Computed values

PET-OMat-S+D3(BJ) (machine-learned potential) predicts that GaInLi2O4 (#82) (under 6 GPa) has a lowest zone-centre optic mode frequency (negative when imaginary) of 132.9 cm⁻¹.
MACE-MPA-0 (machine-learned potential) predicts that CGe2Pb2Sn (#119) (+1.8% shear, axes [001] and [110]) has a lowest zone-centre optic mode frequency (negative when imaginary) of 47.79 cm⁻¹.
hybrid DFT (HSE06) gives CaAuGe (P-6m2) (on the lattice of BaAuGe) a lowest zone-centre optic mode frequency (negative when imaginary) of 34.49 cm⁻¹.
SevenNet-0 (machine-learned potential) predicts that CeScSi (#139) has a lowest zone-centre optic mode frequency (negative when imaginary) of 61.26 cm⁻¹.
DFT (r2SCAN) gives double perovskite Ca3O6W a lowest zone-centre optic mode frequency (negative when imaginary) of 76.76 cm⁻¹, an orientationally averaged electronic relative permittivity εr,∞ of 4.044 and a long-wavelength index of refraction (isotropic average) of 2.011.
PET-OMAD-S+D3(BJ) (machine-learned potential) gives Al5P4As (I-4m2) a lowest zone-centre optic mode frequency (negative when imaginary) of 78.36 cm⁻¹, an isotropic average of the lattice thermal conductivity tensor at 300 K of 39.74 W/m-K, a lattice thermal conductivity κ⊥ (normal to c) at 300 K of 46.76 W/m-K and a mean κ_lat of the monoisotopic crystal at T = 300 K of 39.74 W/m-K.
DFT (PBEsol) predicts that Cu3Au2Sn (C2/m) (-2% biaxial strain in the (010) plane) has a lowest zone-centre optic mode frequency (negative when imaginary) of 70.87 cm⁻¹.
r2SCAN+rVV10 predicts that SnPt2Se6 (C2/m) has a lowest zone-centre optic mode frequency (negative when imaginary) of 64.23 cm⁻¹.